DFT results

When the band of the Si-O stretch of OH bonded to Si (mixed with the bend of OH bonded to Si; motion of the slab's own bonds; the higher in wavenumber of 2 such; 2 modes per cell) at the reacting site after the step Hf-O-H* + SiMe3(NMe2) → Hf-O-SiMe3* + HNMe2 (earlier: HfCl4 binds at O-H and loses Cl as HCl, then H2O replaces the grafted group's Cl with OH, releasing HCl (three times)) on OH-terminated α-cristobalite SiO₂(101) with 4.9 single Si-OH groups per nm² (1.6 nm² cell) is calculated with PBEsol (remark: not checked against measurements; another conformer than in r2SCAN+rVV10; a dipole slope is far from the other methods'; the product may have lower forms), the IR intensity per cell from the dynamic dipole normal to the surface is 27 km/mol.